[scalar-relativistic CCSD(T)] isolated Mo⁰–Cd⁰ atom pair, head-on approach along the lowest potential curve found, at the stated c.m. energy (remark: not checked against measurements): classical turning point at 1000 eV = 0.697 Å, classical turning point at 3000 eV = 0.495 Å
[scalar-relativistic CCSD(T)] an isolated pair of neutral Sr and Cs atoms, lowest electronic state found, head-on collision, by centre-of-mass energy (remark: not checked against measurements): classical turning point at 1000 eV = 0.707 Å, classical turning point at 3000 eV = 0.4986 Å
[scalar-relativistic r2SCAN] an isolated pair of neutral Mn and Pd atoms, lowest electronic state found, head-on collision, by centre-of-mass energy (remark: not checked against measurements): classical turning point at 1000 eV = 0.602 Å, classical turning point at 3000 eV = 0.4227 Å
[scalar-relativistic PBE0] isolated Zr⁰–Bi⁰ atom pair, head-on approach along the lowest potential curve found, at the stated c.m. energy (remark: not checked against measurements): classical turning point at 300 eV = 0.999 Å, classical turning point at 1000 eV = 0.744 Å, classical turning point at 3000 eV = 0.540 Å
[scalar-relativistic Hartree-Fock] isolated Co⁰–Ir⁰ atom pair, head-on approach along the lowest potential curve found, at the stated c.m. energy (remark: not checked against measurements): classical turning point at 300 eV = 0.858 Å, classical turning point at 1000 eV = 0.649 Å, classical turning point at 3000 eV = 0.4735 Å
[scalar-relativistic CCSD(T)] isolated Nb⁰–Ir⁰ atom pair, head-on approach along the lowest potential curve found, at the stated c.m. energy (remark: not checked against measurements; lacks spin-orbit coupling, which matters here): classical turning point at 1 eV = 1.661 Å, classical turning point at 3 eV = 1.622 Å, classical turning point at 10 eV = 1.525 Å, classical turning point at 30 eV = 1.377 Å, classical turning point at 100 eV = 1.162 Å
[scalar-relativistic PBE0] isolated He⁰–Rb⁰ atom pair, head-on approach along the lowest potential curve found, at the stated c.m. energy (remark: not checked against measurements): classical turning point at 1000 eV = 0.2452 Å, classical turning point at 3000 eV = 0.1396 Å
[scalar-relativistic CCSD(T)] isolated Ca⁰–I⁰ atom pair, head-on approach along the lowest potential curve found, at the stated c.m. energy (remark: not checked against measurements): classical turning point at 1 eV = 2.128 Å, classical turning point at 3 eV = 2.026 Å, classical turning point at 10 eV = 1.808 Å, classical turning point at 30 eV = 1.518 Å, classical turning point at 100 eV = 1.174 Å, classical turning point at 300 eV = 0.875 Å
[scalar-relativistic r2SCAN] an isolated pair of neutral Al and Pb atoms, lowest electronic state found, head-on collision, by centre-of-mass energy (remark: not checked against measurements): classical turning point at 300 eV = 0.826 Å, classical turning point at 1000 eV = 0.579 Å, classical turning point at 3000 eV = 0.402 Å
[scalar-relativistic ωB97M-V] isolated C⁰–Te⁰ atom pair, head-on approach along the lowest potential curve found, at the stated c.m. energy (remark: not checked against measurements): classical turning point at 1 eV = 1.468 Å, classical turning point at 3 eV = 1.422 Å, classical turning point at 10 eV = 1.310 Å, classical turning point at 30 eV = 1.140 Å, classical turning point at 100 eV = 0.885 Å, classical turning point at 300 eV = 0.649 Å
[scalar-relativistic LDA] isolated Be⁰–Ni⁰ atom pair, head-on approach along the lowest potential curve found, at the stated c.m. energy (remark: not checked against measurements): classical turning point at 1 eV = 1.255 Å, classical turning point at 3 eV = 1.180 Å, classical turning point at 10 eV = 1.029 Å, classical turning point at 30 eV = 0.850 Å, classical turning point at 100 eV = 0.649 Å, classical turning point at 300 eV = 0.4643 Å
[scalar-relativistic r2SCAN] isolated F⁰–Zn⁰ atom pair, head-on approach along the lowest potential curve found, at the stated c.m. energy (remark: not checked against measurements): classical turning point at 1 eV = 1.358 Å, classical turning point at 3 eV = 1.303 Å, classical turning point at 10 eV = 1.185 Å, classical turning point at 30 eV = 1.025 Å, classical turning point at 100 eV = 0.806 Å, classical turning point at 300 eV = 0.592 Å
[scalar-relativistic r2SCAN] isolated Co⁰–W⁰ atom pair, head-on approach along the lowest potential curve found, at the stated c.m. energy (remark: not checked against measurements): classical turning point at 300 eV = 0.845 Å, classical turning point at 1000 eV = 0.641 Å, classical turning point at 3000 eV = 0.4669 Å
[scalar-relativistic CCSD(T)] isolated Pt⁰–Bi⁰ atom pair, head-on approach along the lowest potential curve found, at the stated c.m. energy (remark: not checked against measurements): classical turning point at 300 eV = 1.065 Å
[scalar-relativistic MP2] isolated Be⁰–Ru⁰ atom pair, head-on approach along the lowest potential curve found, at the stated c.m. energy (remark: not checked against measurements): classical turning point at 1000 eV = 0.3545 Å, classical turning point at 3000 eV = 0.2156 Å
[scalar-relativistic PBE0] an isolated pair of neutral As and Re atoms, lowest electronic state found, head-on collision, by centre-of-mass energy (remark: not checked against measurements; lacks spin-orbit coupling, which matters here): classical turning point at 1 eV = 1.794 Å, classical turning point at 3 eV = 1.726 Å, classical turning point at 10 eV = 1.590 Å, classical turning point at 30 eV = 1.402 Å, classical turning point at 100 eV = 1.140 Å, classical turning point at 300 eV = 0.902 Å
[scalar-relativistic CCSD(T)] isolated H⁰–Fe⁰ atom pair, head-on approach along the lowest potential curve found, at the stated c.m. energy (remark: not checked against measurements): classical turning point at 3 eV = 0.984 Å, classical turning point at 10 eV = 0.810 Å, classical turning point at 30 eV = 0.619 Å, classical turning point at 100 eV = 0.427 Å, classical turning point at 300 eV = 0.2823 Å, classical turning point at 1000 eV = 0.1526 Å
[scalar-relativistic r2SCAN] isolated Al⁰–I⁰ atom pair, head-on approach along the lowest potential curve found, at the stated c.m. energy (remark: not checked against measurements): classical turning point at 1 eV = 1.867 Å, classical turning point at 3 eV = 1.790 Å, classical turning point at 10 eV = 1.619 Å, classical turning point at 30 eV = 1.374 Å, classical turning point at 100 eV = 1.051 Å, classical turning point at 300 eV = 0.795 Å
[scalar-relativistic CCSD(T)] isolated H⁰–Zn⁰ atom pair, head-on approach along the lowest potential curve found, at the stated c.m. energy (remark: not checked against measurements): classical turning point at 1000 eV = 0.1608 Å, classical turning point at 3000 eV = 0.0812 Å
[scalar-relativistic LDA] isolated C⁰–Ti⁰ atom pair, head-on approach along the lowest potential curve found, at the stated c.m. energy (remark: not checked against measurements): classical turning point at 1000 eV = 0.3253 Å, classical turning point at 3000 eV = 0.1981 Å
[scalar-relativistic CCSD(T)] isolated P⁰–Ge⁰ atom pair, head-on approach along the lowest potential curve found, at the stated c.m. energy (remark: not checked against measurements): classical turning point at 1 eV = 1.626 Å, classical turning point at 3 eV = 1.558 Å, classical turning point at 10 eV = 1.413 Å, classical turning point at 30 eV = 1.206 Å, classical turning point at 100 eV = 0.928 Å, classical turning point at 300 eV = 0.702 Å
[scalar-relativistic CCSD(T)] an isolated pair of neutral Cr and Tl atoms, lowest electronic state found, head-on collision, by centre-of-mass energy (remark: not checked against measurements; lacks spin-orbit coupling, which matters here; less sure, as one determinant describes the pair poorly): classical turning point at 30 eV = 1.456 Å
[scalar-relativistic Hartree-Fock] isolated Ge⁰–In⁰ atom pair, head-on approach along the lowest potential curve found, at the stated c.m. energy (remark: not checked against measurements): classical turning point at 1 eV = 2.077 Å, classical turning point at 3 eV = 1.937 Å, classical turning point at 10 eV = 1.683 Å, classical turning point at 30 eV = 1.406 Å, classical turning point at 100 eV = 1.125 Å, classical turning point at 300 eV = 0.893 Å
[scalar-relativistic PBE0] isolated Na⁰–Se⁰ atom pair, head-on approach along the lowest potential curve found, at the stated c.m. energy (remark: not checked against measurements): classical turning point at 1 eV = 1.841 Å, classical turning point at 3 eV = 1.707 Å, classical turning point at 10 eV = 1.459 Å, classical turning point at 30 eV = 1.170 Å, classical turning point at 100 eV = 0.890 Å, classical turning point at 300 eV = 0.676 Å
[scalar-relativistic r2SCAN] isolated V⁰–Ir⁰ atom pair, head-on approach along the lowest potential curve found, at the stated c.m. energy (remark: not checked against measurements; r2SCAN's free V atom has a configuration that isn't the lowest in CCSD(T); lacks spin-orbit coupling, which matters here): classical turning point at 1 eV = 1.568 Å, classical turning point at 3 eV = 1.523 Å, classical turning point at 10 eV = 1.417 Å, classical turning point at 30 eV = 1.266 Å, classical turning point at 100 eV = 1.053 Å
[scalar-relativistic MP2] isolated Y⁰–Ag⁰ atom pair, head-on approach along the lowest potential curve found, at the stated c.m. energy (remark: not checked against measurements): classical turning point at 1 eV = 2.027 Å, classical turning point at 3 eV = 1.902 Å, classical turning point at 10 eV = 1.676 Å, classical turning point at 100 eV = 1.152 Å, classical turning point at 300 eV = 0.918 Å, classical turning point at 1000 eV = 0.682 Å
[scalar-relativistic LDA] isolated Ru⁰–Cs⁰ atom pair, head-on approach along the lowest potential curve found, at the stated c.m. energy (remark: not checked against measurements): classical turning point at 1 eV = 1.903 Å, classical turning point at 3 eV = 1.830 Å, classical turning point at 10 eV = 1.676 Å, classical turning point at 30 eV = 1.477 Å, classical turning point at 100 eV = 1.217 Å, classical turning point at 300 eV = 0.974 Å
[scalar-relativistic LDA] isolated N⁰–Si⁰ atom pair, head-on approach along the lowest potential curve found, at the stated c.m. energy (remark: not checked against measurements): classical turning point at 1 eV = 1.190 Å, classical turning point at 3 eV = 1.156 Å, classical turning point at 10 eV = 1.070 Å, classical turning point at 30 eV = 0.929 Å, classical turning point at 100 eV = 0.693 Å, classical turning point at 300 eV = 0.4803 Å
[scalar-relativistic ωB97M-V] isolated H⁰–I⁰ atom pair, head-on approach along the lowest potential curve found, at the stated c.m. energy (remark: not checked against measurements): classical turning point at 1 eV = 1.159 Å, classical turning point at 3 eV = 1.098 Å, classical turning point at 10 eV = 0.965 Å, classical turning point at 30 eV = 0.781 Å, classical turning point at 100 eV = 0.544 Å, classical turning point at 300 eV = 0.3615 Å
[scalar-relativistic MP2] isolated H⁰–Sn⁰ atom pair, head-on approach along the lowest potential curve found, at the stated c.m. energy (remark: not checked against measurements): classical turning point at 1000 eV = 0.2016 Å, classical turning point at 3000 eV = 0.1079 Å
[scalar-relativistic Hartree-Fock] isolated K⁰–Nb⁰ atom pair, head-on approach along the lowest potential curve found, at the stated c.m. energy (remark: not checked against measurements): classical turning point at 3 eV = 2.151 Å, classical turning point at 10 eV = 1.735 Å, classical turning point at 30 eV = 1.410 Å, classical turning point at 100 eV = 1.077 Å, classical turning point at 300 eV = 0.817 Å, classical turning point at 1000 eV = 0.563 Å
[scalar-relativistic MP2] isolated Ti⁰–Zn⁰ atom pair, head-on approach along the lowest potential curve found, at the stated c.m. energy (remark: not checked against measurements): classical turning point at 1000 eV = 0.521 Å, classical turning point at 3000 eV = 0.3593 Å